* BeCdGe₂Bi₄ (I4̄, tetragonal), on the lattice of BeCdSn2Bi4: HSE06 electronic density of states near the Fermi level (within about 0.2 eV) 0.065 states/eV per atom
* TaW2 (Cmcm): PET-OMAD-S (machine-learned potential) (remark: without LO-TO splitting) highest Γ-point phonon frequency 206 cm-1
* BeCd4Se3Te2 (Imm2): HSE06 calculated electronic band gap 1.39 eV
* Hf₃ZrO₈ (P4̄m2, tetragonal), -2.25% biaxial strain in the (100) plane, other dimensions held: r2SCAN energy relative to the unstrained structure 16.07 meV per atom, mean biaxial stress (tension positive) -10.94 GPa
* Mo₃Co (Pm3̄n, cubic): LDA+SOC (remark: doubtful) magnetic moment 0.26 μ_B/atom
* In₂GaTeSe₂ (P3m1, trigonal): r²SCAN+SOC calculated lowest direct band-gap energy E_dir 0.210 eV
* MgCd₂AsClI₂ (Pm, monoclinic): r2SCAN frequency of the lowest Γ-point optical mode (negative values denote imaginary frequencies) 26.20 cm-1, direction-averaged optical dielectric constant 4.619, long-wavelength index of refraction (isotropic average) 2.149
* Ag3TaSSe3 (R3m): LDA average volume per atom 26.6 A^3/atom
* W3MoRu2 (P4/mmm): HSE12s frequency of the lowest Γ-point optical mode (negative values denote imaginary frequencies) -102.0 cm-1
* NbW (Cmme, orthorhombic): PBEsol+DMFT largest paramagnetic-state d-shell local moment at long times 0.051 Bohr magnetons, largest instantaneous d-shell magnetic moment 1.724 Bohr magnetons, m*/m_band 1.056
* Pb₃Bi₂Se₆ (R3̄m, rhombohedral): r²SCAN+rVV10+SOC average volume per atom 28.8 A^3/atom
* Sn₂SeS (C2/m, monoclinic): rVV10 (remark: doubtful: it includes the strain energy of another functional's geometry) E_f -0.51 eV/atom